We ran r2SCAN on Ca3Ni4Si4 (Immm, No. 71) and found that its net moment is 0.00 μB/atom.
When Tm3Pd8Sb4 (Fm-3m, No. 225) is calculated with r2SCAN (remark: 4f moments left out), the net moment is 0.00 μB/atom.
When LaGaAl (I41md, No. 109) is calculated with r2SCAN, the net moment is 0.00 μB/atom.
We ran r2SCAN on Rh3ZnAl2 (P-3m1, No. 164) and found that its net moment is 0.00 μB/atom.
We ran r2SCAN on TiMnAs2 (P-3m1, No. 164) and found that its net moment is 1.05 μB/atom.
When Ca3Ag3Ga8 (Immm, No. 71) is calculated with r2SCAN, the net moment is 0.00 μB/atom.
We ran HSE06 on TlPaO3 (Pm-3m, No. 221) and found that its net moment is 0.00 μB/atom.
We ran r2SCAN on alpha-manganese(II) orthosilicate and found that its net moment is 0.00 μB/atom.